Computed values

compound & space group & system & theory & remark & result \\
\hline
galena (lead sulfide) & Fm$\bar{3}$m, No. 225 & point defect Ta$_\text{Pb}$ & DD-RSH-CAM & - & distance from the Ta atom to its nearest neighbour, S (charge +3) 2.45 Å; displacement of the Ta atom from the lattice site (charge +3) 0.00 Å \\
out-diffusion of H at the ferromagnetically ordered Ni(111) surface & - & H coverage 10.5 atoms/nm² (5 per cell), most weakly bound atom moving from its most stable subsurface site (depth ≤ 2.15 Å) to its most stable surface site, the rest staying adsorbed & BEEF-vdW on rescaled rev-vdW-DF2 geometries & not checked against measurements & overall barrier (without zero-point energy) 0.22 eV \\
Ge3≡Ge• dangling bond near the HfO$_{2}$/Ge(001) interface & - & 0.7 Å into the Ge from interface 2, the lower (001) face of Ge against HfO2, total charge 0, reaction: among the atoms of Ge• + HCl, a step that breaks Ge-Ge, Hf-O and O-H and forms Ge-H and Hf-Cl & r2SCAN meta-GGA & one path at one site in one model; a more direct path may be much lower; the start was held apart, and is no minimum; the end is hardly a minimum; more than one step, with one saddle converged; the products have a lower arrangement; r2SCAN's zero-point terms may not suit the hybrids; only H's modes are counted, with one too many at the saddle; not checked against measurements & zero-point correction to the forward barrier (with hydrogen) -0.104 eV; zero-point correction to the forward barrier (with deuterium) -0.074 eV; zero-point correction to the reverse barrier (with hydrogen) 0.000 eV; zero-point correction to the reverse barrier (with deuterium) 0.000 eV; zero-point correction to the reaction energy (with hydrogen) -0.104 eV; zero-point correction to the reaction energy (with deuterium) -0.074 eV \\
reaction Ni(iPr-amd)2* → Ni(CH3CH(CH3)NC(CH2)NCH(CH3)CH3)(iPr-amd)* + H* on Ni/Si-terminated NiSi(111) precovered with 0.6 iPr-amd per nm² & - & 1.54 nm² cell, iPr-amd: N,N'-diisopropylacetamidinate & harmonic transition-state theory on optB88-vdW//rev-vdW-DF2 & the same calculation in rev-vdW-DF2 missed its lab check on clean surfaces' barriers; may be too fast, as any rise to the separated fragments isn't counted & log10 of the reaction probability per collision from the gas (300 °C, if the layer doesn't block it) 0.0 \\
amorphous In-Ga-Zn oxide (In:Ga:Zn = 4:1:1) & - & O atom (bonded to 3 In and 1 Ga; 3.14 Å from the defect) at an O vacancy holding one H (charge +1; as H on metal; the missing O was bonded to 2 In and 1 Ga; nearest metals Ga at 1.7 Å, In at 2.4 Å, In at 2.6 Å, In at 3.3 Å and In at 3.6 Å) & r2SCAN meta-GGA & such values missed their lab check; a learned potential made the glass; the sign means little, as η is near 1 & quadrupole coupling C_Q of ¹⁷O 1.97 MHz; field-gradient asymmetry η 0.95 \\
NH$_{2}$-functionalized α-cristobalite SiO$_{2}$(101) (4.9 groups/nm²) & - & Si atom (in Cl5Si2; bonded to 3 Cl and Si) of the adsorbed product of the step N-H* + Si2Cl6 → N-Si(SiCl3)Cl2* + HCl (SiCl3 = trichlorosilyl), at a coverage of 0.61/nm² & PBEsol ΔSCF on r²SCAN+rVV10 geometries & not checked against measurements; one of several forms of this termination; the surface is metastable, as it has a lower form; the product may have lower forms & core-level Si 2p3/2 binding-energy shift (relative to Si bonded to 3 Cl and Si in gaseous Si2Cl6) -1.70 eV \\
otherwise H-covered Si(110) & - & band of the Ge-H stretch of GeH bonded to Ge and two Si (one mode per cell) at the reacting site after the step PH3(g) → PH2* + H* (at two bonded surface atoms (bare Ge and bare Ge)), 1.3 nm² cell & r²SCAN+rVV10 & not checked against measurements; the product may have lower forms & infrared intensity (per cell, field normal to the surface) 11 km/mol \\
sapphire (alumina) & - & H$_\text{i}$-Zn$_\text{Al}$ associate, charge -1, spin 1/2, about C3 symmetry, nucleus: Al with 6 O at 1.86 to 1.98 Å, 2.79 Å from the atom with the most spin, mean of 6 alike & r²SCAN on HSE06 geometries & this charge is never the stable one; the isotropic part lacks core polarization & isotropic ²⁷Al hyperfine coupling a -3.10 MHz; axial ²⁷Al hyperfine coupling b (A∥ = a + 2b) 0.64 MHz \\
amorphous oxide of Ga and Zn in the atomic ratio 2:1 & - & O atom (bonded to 2 Ga and 1 Zn; 3.08 Å from the defect) at an O vacancy holding one H (charge +1; as H on metal; the missing O was bonded to 2 Ga and 2 Zn; nearest metals Zn at 1.9 Å, Ga at 1.9 Å, Zn at 2.4 Å, Ga at 2.4 Å and Zn at 3.4 Å) & r2SCAN meta-GGA & such values missed their lab check; a learned potential made the glass & quadrupole coupling C_Q of ¹⁷O 5.16 MHz; field-gradient asymmetry η 0.82 \\
uncovered Mo(110) substrate & - & one impact of a neutral 5 eV F atom, impacting along the normal, in-plane distances 0.87 Å from the uppermost Mo and 0.84 Å from an Mo 2.1 Å below the top, at 0 K & r2SCAN meta-GGA & not checked against measurements; one trajectory, not a mean & lasting energy change (of the relaxed slab holding the F and whatever left it, at rest, over the untouched slab and the free projectile) -4.95 eV \\
niobium nitride & P$\bar{6}$m2, No. 187 & Fe in solid solution, chemical potentials bounded by the elemental phases or spontaneous vacancy formation, competing compounds not considered & PBEsol on r²SCAN geometries & not checked against measurements & equilibrium activation energy of diffusion as an interstitial, from its most stable site (Nb-rich) 6.47 eV; equilibrium activation energy of diffusion as an interstitial, from its most stable site (N-rich) 9.13 eV \\
m-hafnium oxide & - & Sn$_\text{Hf}$-In$_\text{Hf}$ associate, charge 0, spin 1/2, about C1 symmetry, nucleus: O with 3 Hf at 2.03 to 2.16 Å, 2.77 Å from the atom with the most spin & r²SCAN on HSE06 geometries & a lower, rearranged state exists; in a test radical the isotropic part was over 25% off the all-electron value & isotropic ¹⁷O hyperfine coupling a -11.3 MHz; axial ¹⁷O hyperfine coupling b (A∥ = a + 2b) -11.7 MHz \\
ClF$_{3}$ adsorbed on freestanding monolayer h-BN & - & associative (non-dissociative) adsorption at 0.74 nm⁻² & ωB97M-V//r²SCAN+rVV10 & not checked against measurements & adsorption energy (negative if bound) -0.24 eV \\
one Cs atom on free-standing monolayer 1T-ZrS2 with one S vacancy in the upper face & - & at the transition state for passing through & r²SCAN+rVV10 & - & height above the sheet's mid-plane -0.72 Å; Bader charge of Cs 0.74 e; shortest Cs-S distance 3.03 Å; shortest Cs-Zr distance 3.60 Å; deformation energy of the sheet 4.50 eV \\
monoclinic ZrO2 & P21/c & Pd on Zr's site, charge -1, spin 1/2, about C1 symmetry, nucleus: O with 3 Zr at 2.09 to 2.20 Å and 1 Pd at 2.25 Å, 2.25 Å from the atom with the most spin & r²SCAN on HSE06 geometries & - & quadrupole coupling eQVzz/h of ¹⁷O -2.30 MHz; net spin on the atom (in its Voronoi cell) 0.107 electrons \\
SiH$_{3}$CH$_{3}$* → SiH$_{2}$CH$_{3}$* + H* on Br-precovered, Si-terminated tetragonal MoSi$_{2}$(112) (6.5 Br/nm²) & - & lateral cell area: 1.24 nm² & optB88-vdW//rev-vdW-DF2 & the same calculation in rev-vdW-DF2 missed its lab check on clean surfaces' barriers; the layer has a lower arrangement that the search missed; the surface itself rearranges; the layer rearranges into a higher form than its reference, and a lower one may exist & energy of the transition state relative to the gas-phase reactant 0.91 eV \\
Si$_{3}$H$_{8}$* → SiH$_{3}$SiHSiH$_{3}$* + H* on Si-terminated RhSi(011) (MnP type, b < a < c) with 8.8 Cl nm⁻² preadsorbed & - & lateral cell area: 1.58 nm² & harmonic transition-state theory on rev-vdW-DF2 & this method missed its lab check on clean surfaces' barriers; the barrier may be far too high, as the path may not begin at the reactant's lowest pose; the layer rearranges into a higher form than its reference, and a lower one may exist; the barrier may be too low, as DFT didn't follow the whole path & log10 of the forward rate constant in s⁻¹ (200 °C) 6.7; log10 of the forward rate constant in s⁻¹ (300 °C) 7.7; log10 of the forward rate constant in s⁻¹ (400 °C) 8.4; log10 of the reaction probability per collision from the gas (300 °C, if the layer doesn't block it) -5.3 \\
gas-phase dissociative electron attachment e⁻ + InMe2(dmp) → InMe2 + dmp⁻ & - & dmp: 3-dimethylaminopropyl & CCSD(T)//ωB97X-D3(BJ) & not checked against measurements & thermochemical threshold energy at 0 K 3.30 eV \\
C$_{2}$H$_{2}$ adsorbed on η2-CuAl(001) terminated by Al and Cu (axes b < c < a) & - & - & optB88-vdW//rev-vdW-DF2 & the same calculation in rev-vdW-DF2 missed its lab check & adsorption energy (negative if bound) -2.17 eV; formation energy (against CH4(g) and H2(g)) 2.26 eV \\
hexagonal La$_{2}$O$_{3}$(0001) dosed from the pristine state to 1.7 adsorbed HBr per nm² & - & A = 1.20 nm² per surface cell & HSE06//r²SCAN+rVV10 & - & shift of the vacuum level from the unmodified surface (against the potential deep in the slab) 0.57 eV \\
amorphous phase of In-Ga-Zn-O with 2:1:1 cation stoichiometry & - & In atom (with a share of the trapped electrons; neighbours O at 2.17, 2.20, 2.22, 2.24 and 2.32 Å; nearest metal In at 2.78 Å; 3.2 Å from the defect) at interstitial H (charge -1; as a hydroxyl; nearest metals In at 2.4 Å, Ga at 2.5 Å, In at 2.8 Å, In at 2.8 Å and In at 3.2 Å) & r2SCAN meta-GGA & a learned potential made the glass; it may ionize in a larger cell; metals trap two of the electrons, and in HSE06 such forms are almost never as stable as charge +1; includes a lasting rearrangement of the glass & gain of s electrons in the atom's sphere (relative to the same atom without the defect) 0.10 \\
wurtzite ZnO & P63mc & Fe on Zn's site, net spin 5 μB at charge +1 and 4 μB at charge 0 & HISS & such barriers missed their lab check, and real ones can be far lower & classical capture barrier from the configuration-coordinate curves (electron capture at charge +1) 0.01 eV; Marcus capture barrier (electron capture at charge +1) 0.01 eV; classical capture barrier from the configuration-coordinate curves (hole capture at charge 0) 0.62 eV; Marcus capture barrier (hole capture at charge 0) 0.60 eV \\
O vacancy with added NH near the a-HfO$_{2}$/a-SiO$_{2}$ interface & - & 0.3 Å from interface 1 on the amorphous HfO$_{2}$ side & HSE06 hybrid DFT & one site in one model; a lower structure may be missing; not checked against measurements & passivation reaction energy (negative if exothermic) exchanging atoms with N2 molecules and H2 molecules (Fermi level at mid-gap of amorphous HfO2) -1.78 eV; passivation reaction energy (negative if exothermic) from NH3, releasing H2 (Fermi level at mid-gap of amorphous HfO2) -0.67 eV \\
In vacancy near the interface of Al$_{2}$O$_{3}$ on In-terminated InP(001) & - & at 6.5 Å into InP off interface 1, the cation-terminated InP (001) upper face bordering Al$_{2}$O$_{3}$, with bonds to 4 P & r2SCAN meta-GGA & one site in one model; a metastable level in HSE06; the defect moves or rebonds away from this site; not converged with the cell's size; the same calculation in HSE06 missed its lab check & transition level above valence band of InP (+1/0) 0.97 eV \\
first transition state in the aqueous oxidation of the Si-H bond of Si(SiH3)2F-H (a cluster model of silicon) by peracetic acid with HF & - & 3 further explicit waters, etchant at 1 mol/L, its parts already together, multistep oxidation; at this point: Si-O forms and H transfer & B3LYP-D4/C-PCM & - & Si-H distance (bond to the leaving group) 1.485 Å; magnitude of the imaginary frequency 222 cm-1; Si-O distance (forming bond) 2.172 Å; angle between the forming bond and the bond to the leaving group 76 degrees \\
gaseous SnCl3(OPh) & - & name: trichloro(phenoxo)tin & G0W0@ωB97X-D3(BJ)//ωB97X-D3(BJ) & not checked against measurements & binding energy of occupied level 20 (counted from the highest, with levels of like energy grouped) 26.4 eV; binding energy of occupied level 21 (counted from the highest, with levels of like energy grouped) 31.3 eV \\
amorphous phase of In-Ga-Zn-O with 2:3:1 cation stoichiometry & - & O atom (bonded to 3 In and 1 Ga at 1.91 to 2.44 Å), pristine, quenched model 8 & HSE06 on r²SCAN geometries & such values missed their lab check; a learned potential made the glass & quadrupole coupling C_Q of ¹⁷O 3.15 MHz \\
reaction Ru(chd)(CO)3(g) + 1/2 O2(g) → Ru(s) + C6H6(g) + 3 CO(g) + H2O(g) & - & chd: 1,3-cyclohexadiene & CCSD(T) with measured sublimation enthalpies & - & reaction enthalpy at 298 K -0.94 eV \\
SiH$_{2}$CH$_{3}$(ads) on NbSi$_{2}$(10$\bar{1}$2) (Si-term., 7.8 CH$_{3}$/nm² preadsorbed) & - & lateral cell area: 1.53 nm² & rev-vdW-DF2 & the surface itself rearranges; the layer rearranges into a higher form than its reference, and a lower one may exist; an adsorbed state may be short-lived; may include a further rebuilding of the surface & shortest bond from adsorbate Si to surface Si 2.50 Å; shortest bond from adsorbate Si to surface Nb 2.56 Å; shortest bond from adsorbate H to surface Nb 1.86 Å; C-H bond length within the adsorbate 1.10 Å; C-Si bond length within the adsorbate 1.90 Å; longest Si-H bond length within the adsorbate 1.83 Å \\
H-covered Ge(001)-2×1 & - & reaction SnH4(g) + H* → SnH3* + H2(g) (exchange with a surface group; the two bonds swap partners) at a surface Sn atom next to Ge, 2.56 nm² cell & r²SCAN+rVV10 & not checked against measurements & adsorption energy before reaction (negative if bound) -0.24 eV; reaction energy (from the separated reactants to the separated products) -0.82 eV; reaction energy (from the separated reactants to the adsorbed products, before desorption) -0.86 eV; desorption energy of the gaseous product 0.05 eV \\
SnS$_{2}$-supported HfSSe layer (S-Hf-Se bottom to top) in AbC BcA registry & - & bottom-up stacking notation, uppercase anions, strained into a commensurate 1×1 cell & r²SCAN+rVV10 & not checked against measurements & valence band maximum relative to the vacuum above (at Γ) -6.110 eV; share of the valence band maximum on layer 1 from the bottom 0.00 %; share of the valence band maximum on layer 2 from the bottom 100 %; conduction band minimum relative to the vacuum above (at M) -5.263 eV; share of the conduction band minimum on layer 1 from the bottom 76 %; share of the conduction band minimum on layer 2 from the bottom 24 % \\
otherwise clean GaSb(110) & - & reaction Ga(CH3)2* → GaCH3* + CH3* (decomposition of an adsorbed fragment; the group's CH3 moves to a surface Ga atom that is three or more bonds from its site, and its Ga atom bonds to a surface Sb atom that is two bonds from its site) at two bonded surface atoms (Ga-CH3 and Sb-Ga(CH3)2), 1.58 nm² cell & r²SCAN+rVV10 & - & zero-point correction to the activation barrier (from the start of the path) -0.02 eV; zero-point correction to the reaction energy 0.00 eV \\